Computed values

In3Ga5TeSe7 (space group Cm, No. 8) (biaxially strained by +1.6% in the (100) plane) was studied in PBE+D3(BJ), where its V/N equals 27.6 Å³ per atom.
InNbC2 (space group P63mc, No. 186) (biaxially strained by -1.2% in the (11-20) plane) was studied in PBEsol, where its V/N equals 15.1 Å³ per atom.